DFT results

## thallium promethium dysprosium selenide (Tl₃PmDy₂Se₆) [C2/m]
r²SCAN+rVV10 results
formation energy: -1.6 eV/atom